Fe₆C₃N₂ (space group R3̄m), P = 6 GPa
functional: AM05
calculated E_gap: 0.0 eV

Mg4PtCu3 (space group P4/mmm)
functional: DFT-HSE06
calculated E_gap: 0.0 eV

Cs₂AgBr₇ (space group I4/mmm)
functional: DD-RSH-CAM
calculated E_gap: 1.6 eV

LaCu3As2 (space group P-3m1)
functional: DFT-HSE06
calculated E_gap: 0.0 eV

InGa₄As₃Sb₂ (space group R3m)
functional: DFT-PBEsol
calculated E_gap: 0.0 eV

WSnO4 (space group Pnna)
functional: PBE0
calculated E_gap: 2.8 eV
experiment: band gap 1.7 eV (α (orthorhombic), indirect, approximate)

Au₃SbO₄ (space group P4̄3n)
functional: r2SCAN+rVV10
calculated E_gap: 0.0 eV

Cd₂Sn₂ZnSe₅ (space group R3m), P = 3 GPa
functional: DFT-HSE06
calculated E_gap: 0.0 eV

bismuth telluride (Bi₂Te₃) (space group P3̄m1), (0001) biaxial strain, ε = +2%
functional: HSE06+D3
calculated E_gap: 0.9 eV
experiment: unstrained Bi2Te3 (phase not stated): band gap 0.15 eV (approximate value)

LaAu₂Hg₂ (space group I4/mmm)
functional: DFT-HSE06
calculated E_gap: 0.0 eV

La₄SiGeBr₄ (space group P2/m), shear strain of +2.4% between the [100] and [010] directions
functional: B1WC
calculated E_gap: 0.9 eV

HfFeAl5 (space group P4/mmm), at 10 GPa
functional: SCAN
calculated E_gap: 0.0 eV